DFT results

| Crystal | System | Functional | Remark | Result |
|---|---|---|---|---|
| the aqueous equilibrium [Y(C5H7O2)(H2O)6]²⁺ ⇌ [Y(C5H7O2)(OH)(H2O)5]⁺ + H⁺ | ligand, in any protonation state: acetylacetonate | LC-ωPBE-D3(BJ)/SMD//B3LYP-D4 with no outer waters and a literature proton hydration energy | the same calculation in ωB97M-V/SMD missed its lab check; the method's mean absolute error on like measurements is 4.1 log units | pKa at 25 °C 11.7 |
| reaction [Ti(NH₃)(H₂O)₅]³⁺ ⇌ [Ti(NH₃)(OH)(H₂O)₄]²⁺ + H⁺ in aqueous solution | - | ωB97M-V/SMD//B3LYP-D4 with no outer waters and a literature proton hydration energy | this method missed its lab check; the method's mean absolute error on like measurements is 4.1 log units | pKa at 25 °C -7.3; standard Gibbs energy of reaction at 25 °C -41.8 kJ/mol |
| H⁺ release from [Hg(C₆H₅N₃)(H₂O)₅]²⁺ yielding [Hg(C₆H₅N₃)(OH)(H₂O)₂]⁺ + 2 H₂O in water | ligand, in any protonation state: benzotriazole | LC-ωPBE-D3(BJ)/SMD//B3LYP-D4 with no outer waters and a literature proton hydration energy | the same calculation in ωB97M-V/SMD missed its lab check; the method's mean absolute error on like measurements is 4.1 log units | pKa at 25 °C -3.0 |
| protolytic equilibrium [Ba(C₂O₄)(H₂O)₈] ⇌ H⁺ + [Ba(C₂O₄)(OH)(H₂O)₆]⁻ + H₂O in aqueous medium | ligand, in any protonation state: oxalate | LC-ωPBE-D3(BJ)/SMD//B3LYP-D4 with no outer waters and a literature proton hydration energy | the same calculation in ωB97M-V/SMD missed its lab check; the method's mean absolute error on like measurements is 4.1 log units | pKa at 25 °C 18.2 |
| protolytic equilibrium [Ta(H₂PO₄)₂(OH)₃(H₂O)] ⇌ H⁺ + [Ta(HPO₄)(H₂PO₄)(OH)₃]⁻ + H₂O in aqueous medium | ligand, in any protonation state: phosphate | PBE0-D3(BJ)/SMD//B3LYP-D4 with no outer waters and a literature proton hydration energy | the same calculation in ωB97M-V/SMD missed its lab check; the method's mean absolute error on like measurements is 4.1 log units | pKa at 25 °C 3.0 |
| reaction [Ru(C₃H₂O₄)(H₂O)₄] + H₂O ⇌ [Ru(C₃H₂O₄)(OH)(H₂O)₄]⁻ + H⁺ in aqueous solution | ligand, in any protonation state: malonate | ωB97M-V/C-PCM//B3LYP-D4 with no outer waters and a literature proton hydration energy | the same calculation in ωB97M-V/SMD missed its lab check | pKa at 25 °C 14.9 |
| the aqueous equilibrium [Fe(CH3N5)2(OH)2(H2O)2]⁺ ⇌ [Fe(CH2N5)(CH3N5)(OH)2(H2O)2] + H⁺ | ligand, in any protonation state: 5-aminotetrazolate | PBE0-D3(BJ)/SMD//B3LYP-D4 with no outer waters and a literature proton hydration energy | the same calculation in ωB97M-V/SMD missed its lab check; the method's mean absolute error on like measurements is 4.1 log units | pKa at 25 °C 6.2 |
| ionization equilibrium [Ru(C₂H₄NO₂)(H₂O)₄]⁺ ⇌ H⁺ + [Ru(C₂H₄NO₂)(OH)(H₂O)₃] in aqueous media | ligand, in any protonation state: glycinate | LC-ωPBE-D3(BJ)/SMD//B3LYP-D4 with no outer waters and a literature proton hydration energy | the same calculation in ωB97M-V/SMD missed its lab check; the method's mean absolute error on like measurements is 4.1 log units | pKa at 25 °C 13.9 |